{"compound": "W2Rh", "space_group": "Fd-3m", "system": "on the lattice of Cr2Rh", "method": "PBEsol", "DOS near E_F (about ±0.2 eV) [states/eV per atom]": 0.525}
{"compound": "Na3RbAg2Bi2", "space_group": "Pm", "method": "LC-ωPBE", "compression modulus [GPa]": 23}